DFT results

monoclinic Mo2 Nb2 W3 (100) in C2/m, no. 12, 9.9 Å film
functional: r²SCAN
remark: doubtful: it includes the strain energy of another functional's geometry
surface energy: 3.24 J/m²

rutile CrO₂ (100), 8.8 Å film
functional: PBEsol
surface energy: 1.19 J/m²

rhombohedral Ge1 Lu2 O6 Ti1 in R3, no. 146
functional: MACE-MPA-0 (machine-learned potential)
formation energy: -3.07 eV per atom

OsSb2 in Pnnm, (100) surface, 6.0 Å film
functional: PBEsol
work function: 4.57 eV

Fe3Rh3Si2Ge in P-6
functional: SevenNet-l3i5 (machine-learned potential)
remark: doubtful: the cell and its end members may not have kept one structure
energy of mixing from FeRhGe and FeRhSi in the P-62m structure: -12.42 meV/atom

SnSi2 in Cm
functional: LDA
remark: doubtful
density of states within about 0.4 eV of the Fermi level: 0.095 states/eV per atom

SnGeSe2S2, sheet
functional: LAK
remark: doubtful: it includes the strain energy of another functional's geometry
energy of mixing from SnGeSe4 and SnGeS4 as such sheets: -5.229 meV/atom

Ruddlesden-Popper Ba₂ZrO₄
functional: HSE06@PBE
calculated band gap: 4.99 eV